According to r2SCAN+rVV10, a single Ir adatom on Ru(0001) under 3% of biaxial tension has a shortest distance to an Ru atom at the transition state of the lowest-barrier hop of 2.34 Å, a height h at the TS of the most favorable hop, above the top atom of the clean surface of 1.69 Å, a Bader charge at the transition state of the lowest-barrier hop of -0.38 e and an adatom local spin magnetic moment, magnitude, by Hirshfeld analysis at the saddle of the minimum-barrier hop of 0.91 μB.